Calculated properties

Crystal  Symmetry  System  Functional  Remark  Result
Ag5 Cd7 K1  Imm2  (011)-oriented surface  r²SCAN  -  ΔE_CO* (r2SCAN) -0.42 eV
Co3 Ti2 Zr1  P4/mmm  (110)-oriented surface  r²SCAN  -  ΔE_CO* (r2SCAN) -2.712 eV
Pt1 Rh1  R-3m  -  r²SCAN  −2.27 eV on another face  ΔE_CO* (r2SCAN) -2.05 eV
Pt5CdAs  P4/mmm  (001) surface  r²SCAN  -  ΔE_CO* (r2SCAN) -1.73 eV
B1 C1 Mo2  Cmcm  (010)-oriented surface, slab: large  r²SCAN  -  ΔE_CO* (r2SCAN) -1.447 eV
Mg2 Rh1  I4/mmm  (001)-oriented surface  r²SCAN  -  ΔE_CO* (r2SCAN) -0.90 eV
Cu2 Ga1 Ti1  Fm-3m  (110)-oriented surface, slab: large  r²SCAN  -  ΔE_CO* (r2SCAN) -2.632 eV
MnRuBe4  F-43m  (111) surface  r²SCAN  -  ΔE_CO* (r2SCAN) -2.277 eV
Pd20Te7  R-3  -  r²SCAN  −1.47 eV on another face  ΔE_CO* (r2SCAN) -1.84 eV
As1 Mn1 Zr1  Pnma  (210)-oriented surface  r²SCAN  -  ΔE_CO* (r2SCAN) -1.91 eV; carbon adsorption energy calculated with the r²SCAN functional 2.20 eV; r2SCAN adsorption energy of C relative to that of CO 4.11 eV
B1 Ta1 W1  Cmcm  (010)-oriented surface, slab: large  r²SCAN  -  ΔE_CO* (r2SCAN) -1.37 eV
G-phase Zr6Ni7Al16  -  -  r²SCAN  −3.08 eV on another face  ΔE_CO* (r2SCAN) -3.30 eV
Al3 Ru4 Ti1  I4/mmm  -  r²SCAN  −2.62 eV on another face  ΔE_CO* (r2SCAN) -2.378 eV
B2 Be1 Ir5 Mg2  P4/mbm  (110)-oriented surface  r²SCAN  -  ΔE_CO* (r2SCAN) -2.351 eV
antiperovskite Ni3CdN  -  (100)-oriented surface  r²SCAN  -  ΔE_CO* (r2SCAN) -2.03 eV
C1 N3 Ti4  R-3m  (01-18)-oriented surface, slab: large  r²SCAN  -  ΔE_CO* (r2SCAN) -0.674 eV